Computed values

hexagonal Bi₃Ni₄Sb (P6̄m2); PBE; DOS near EF (about ±0.4 eV): 0.600 states/eV per atom
trigonal SnHfS₄ (P3̄m1); PBE+D3(BJ); static k value: 22.3